Simulation summary

CoPd (10-10) in P-3m1, 4.5-Å-thick slab by MEAM (force field) → surface energy per unit area 1.70 J/m2
AlBN2, nanosheet by DFT-PBEsol → average two-dimensional elastic modulus E2D 146.0 N/m
Ba3HfO5 in I4/mcm by DFT-PBE (remark: doubtful) → hole conductivity effective mass (directional harmonic mean) 1.226 m_0
ordered Mg0.5Zn0.5O (010) in Cm, 6.6-Å-thick slab by DFT (LDA) (remark: doubtful: it includes the strain energy of another functional's geometry) → surface energy per unit area 1.38 J/m2
cementite-type Pd3P (010), 3.7-Å-thick slab by DFT-PBEsol → E_vac − EF 4.66 eV
InGaSe2 in R3m, sheet, 4 layers by PBE+D3(BJ) (remark: doubtful) → electron affinity χ 4.41 eV
RuIrO4 in P-421m, neutral antisite Ru on the Ir sublattice, 24 atoms per supercell, pure elements as reference by DFT-PBEsol → formation enthalpy -0.76 eV
SiGe in P1, Mn substituting for Si (site 5 of 5), 1 in 15 by DFT-HSE06 → theoretical HOMO-LUMO energy gap ΔEHL 0.000 eV, net spin magnetisation per cell 3 Bohr magnetons, largest atomic spin magnetic moment 3.962 Bohr magnetons